The (001) surface of monoclinic ZrO2 (space group P21/c) (5.2 Å film) was studied in GGA-PBEsol, where its average nearest-neighbor distance equals 1.986 Å, its film thickness (nucleus to nucleus) equals 4.470 Å and its minimum interatomic distance equals 1.972 Å.
the (11-20) B2NP surface (space group R3m) (film thickness 5.8 Å) was studied in GGA-PBEsol, where its average nearest-neighbor distance equals 1.572 Å, its film thickness (nucleus to nucleus) equals 5.456 Å and its minimum interatomic distance equals 1.433 Å.
The (010) surface of Ti3CoPd2Ge3 (space group Amm2) (22.9 Å film) was studied in GGA-PBE, where its average nearest-neighbor distance equals 2.504 Å, its film thickness (nucleus to nucleus) equals 21.36 Å and its minimum interatomic distance equals 2.356 Å.
An ultrathin sheet of Pb3I5Cl was studied in GGA-PBEsol, where its average nearest-neighbor distance equals 3.070 Å, its thickness excluding van der Waals radii equals 3.765 Å, its a equals 7.786 Å, its mean separation ⟨d⟩ between iodine and its 3 closest neighbors equals 3.214 Å and its mean separation ⟨d⟩ between chlorine and its 3 closest neighbors equals 2.898 Å.
the (11-20) FeNiCu surface (space group P3m1) (film thickness 3.7 Å) was studied in GGA-PBEsol, where its average nearest-neighbor distance equals 2.364 Å, its film thickness (nucleus to nucleus) equals 2.423 Å and its minimum interatomic distance equals 2.262 Å.
Within GGA-PBEsol, the (110) surface of CsKS (space group F-43m) (10.9 Å film) is found to have an average nearest-neighbor distance of 3.189 Å, a film thickness (nucleus to nucleus) of 8.985 Å and a minimum interatomic distance of 3.051 Å.
the (111) fluorite-type platinum dialuminide surface (space group Fm-3m) (film thickness 13.6 Å) was studied in GGA-PBEsol, where its average nearest-neighbor distance equals 2.521 Å, its film thickness (nucleus to nucleus) equals 11.33 Å and its minimum interatomic distance equals 2.482 Å.
Within PBE+D3(BJ), a sheet of FeNbTe3 (space group P21/m) (2 layers) is found to have an average nearest-neighbor distance of 2.657 Å, a thickness excluding van der Waals radii of 11.38 Å and a mean interlayer distance of 6.858 Å.
Within GGA-PBE, the (010) ordered Nb0.5Ta0.5Si surface (space group Amm2) (film thickness 8.2 Å) is found to have an average nearest-neighbor distance of 2.601 Å, a film thickness (nucleus to nucleus) of 6.405 Å and a minimum interatomic distance of 2.545 Å.
A thin film exposing the (100) face of Ni2MnGa (film thickness ca. 8 Å, Miller indices {110} in the underlying tetragonal lattice, W substitution at the outermost Mn positions) was studied in GGA-PBEsol, where its average nearest-neighbor distance equals 2.472 Å, its thickness excluding van der Waals radii equals 5.931 Å and its separation between a replacement atom and the closest atom in the rest of the thin film equals 2.482 Å.
Within r²SCAN, the (100) CsCNS surface (space group Pnma) (film thickness 12.3 Å) is found to have an average nearest-neighbor distance of 1.791 Å, a film thickness (nucleus to nucleus) of 11.66 Å and a minimum interatomic distance of 1.184 Å.
the (100) InBAlAs3 surface (space group Imm2) (film thickness 3.8 Å) was studied in GGA-PBEsol, where its average nearest-neighbor distance equals 2.256 Å, its film thickness (nucleus to nucleus) equals 3.685 Å and its minimum interatomic distance equals 2.011 Å.
Within GGA-PBE, the (11-20) InGaAlAs3 surface (space group P3m1) (film thickness 8.3 Å) is found to have an average nearest-neighbor distance of 2.499 Å, a film thickness (nucleus to nucleus) of 7.176 Å and a minimum interatomic distance of 2.454 Å.
Within GGA-PBEsol, the (010) MnP-type platinum monosilicide surface (film thickness 5.4 Å) is found to have an average nearest-neighbor distance of 2.375 Å, a film thickness (nucleus to nucleus) of 3.490 Å and a minimum interatomic distance of 2.359 Å.
Within GGA-PBE, the (010) ordered Ga0.5Al0.5Sb surface (space group Cm) (film thickness 5.5 Å) is found to have an average nearest-neighbor distance of 2.869 Å, a film thickness (nucleus to nucleus) of 3.503 Å and a minimum interatomic distance of 2.786 Å.
Within GGA-PBE, the (010) Y2GaSn2As surface (space group Amm2) (film thickness 6.6 Å) is found to have an average nearest-neighbor distance of 3.023 Å, a film thickness (nucleus to nucleus) of 4.758 Å and a minimum interatomic distance of 2.959 Å.
the (10-10) Mg2ZnO3 surface (space group P-3m1) (film thickness 5.2 Å) was studied in GGA-PBEsol, where its average nearest-neighbor distance equals 1.968 Å, its film thickness (nucleus to nucleus) equals 4.423 Å and its minimum interatomic distance equals 1.894 Å.
the (0001) Mo2As2O surface (space group R-3m) (film thickness 6.3 Å) was studied in GGA-PBEsol, where its average nearest-neighbor distance equals 2.093 Å, its film thickness (nucleus to nucleus) equals 4.793 Å and its minimum interatomic distance equals 1.816 Å.
the (010) ordered Ga0.5Al0.5N surface (space group Cm) (film thickness 7.9 Å) was studied in GGA-PBEsol, where its average nearest-neighbor distance equals 1.860 Å, its film thickness (nucleus to nucleus) equals 6.378 Å and its minimum interatomic distance equals 1.788 Å.
the (110) IrCuAl2 surface (space group Cmme) (film thickness 10.8 Å) was studied in GGA-PBE, where its average nearest-neighbor distance equals 2.529 Å, its film thickness (nucleus to nucleus) equals 9.014 Å and its minimum interatomic distance equals 2.465 Å.
Within GGA-PBE, the (110) surface of LiNiAl2 (space group Fm-3m) (8.3 Å film) is found to have an average nearest-neighbor distance of 2.524 Å, a film thickness (nucleus to nucleus) of 8.477 Å and a minimum interatomic distance of 2.398 Å.
the (001) B31 rhodium monogermanide surface (film thickness 9.7 Å) was studied in GGA-PBEsol, where its average nearest-neighbor distance equals 2.440 Å, its film thickness (nucleus to nucleus) equals 8.569 Å and its minimum interatomic distance equals 2.431 Å.
An ultrathin sheet of BiSb3Se2Te3S was studied in GGA-PBEsol, where its average nearest-neighbor distance equals 2.866 Å, its thickness excluding van der Waals radii equals 7.199 Å, its a equals 4.120 Å, its unit cell dimension b equals 7.139 Å, its mean separation ⟨d⟩ between tellurium and its 3 closest neighbors equals 2.983 Å and its mean separation ⟨d⟩ between sulfur and its 3 closest neighbors equals 2.674 Å.
the (010) ZnSiS3 surface (space group Cc) (film thickness 5.6 Å) was studied in GGA-PBEsol, where its average nearest-neighbor distance equals 2.098 Å, its film thickness (nucleus to nucleus) equals 4.010 Å and its minimum interatomic distance equals 2.029 Å.
Within GGA-PBEsol, the (100) surface of In2Te5 (space group I4/m) (4.0 Å film) is found to have an average nearest-neighbor distance of 2.815 Å, a film thickness (nucleus to nucleus) of 2.998 Å and a minimum interatomic distance of 2.776 Å.
An ultrathin sheet of NbMoSe4 (space group Cm) (2-layer slab) was studied in PBE+D3(BJ), where its average nearest-neighbor distance equals 2.547 Å, its thickness excluding van der Waals radii equals 9.649 Å and its mean interlayer distance equals 6.222 Å.
An ultrathin sheet of ordered SnSe1.25S0.75 (space group Cm) (1L) was studied in PBE+D3(BJ), where its average nearest-neighbor distance equals 2.648 Å, its thickness excluding van der Waals radii equals 3.248 Å, its a equals 7.536 Å and its unit cell dimension b equals 13.04 Å.
the (110) CoCuAl2 surface (space group P4/mmm) (film thickness 12.2 Å) was studied in GGA-PBE, where its average nearest-neighbor distance equals 2.474 Å, its film thickness (nucleus to nucleus) equals 10.36 Å and its minimum interatomic distance equals 2.389 Å.
Within PBE+D3(BJ), a sheet of WSSe (space group Cm) (3 layers) is found to have an average nearest-neighbor distance of 2.448 Å, a thickness excluding van der Waals radii of 15.95 Å and a mean interlayer distance of 6.274 Å.
Within GGA-PBE, the (110) triiron silicide surface (space group Fm-3m) (film thickness 4.0 Å) is found to have an average nearest-neighbor distance of 2.403 Å, a film thickness (nucleus to nucleus) of 2.335 Å and a minimum interatomic distance of 2.395 Å.
the (11-20) zinc silicon nitride surface (space group R-3m) (film thickness 4.3 Å) was studied in GGA-PBE (remark: doubtful: the cell's symmetry or starting geometry may have kept it from a lower structure), where its average nearest-neighbor distance equals 1.939 Å, its film thickness (nucleus to nucleus) equals 3.070 Å and its minimum interatomic distance equals 1.843 Å.
Within GGA-PBEsol, the (010) face of nisbite (nickel diantimonide) (film thickness 6.3 Å) is found to have an average nearest-neighbor distance of 2.486 Å, a film thickness (nucleus to nucleus) of 4.771 Å and a minimum interatomic distance of 2.480 Å.